Calculations on a BaSrZn(0 0 1) slab (space group P4/nmm) with r²SCAN+rVV10 yield a work function of 2.65 eV.

Calculations on a ZrTi2Ga4(1 0 1) slab (space group I4/mmm) with r²SCAN yield a work function of 4.51 eV.

Calculations on the (0001) surface of Sc3Zr2N4 (space group R-3m) with r²SCAN yield a work function of 4.44 eV.

With r²SCAN, we obtain for an AgVS2(10-10) slab (space group P6_3/mmc) a work function of 4.66 eV.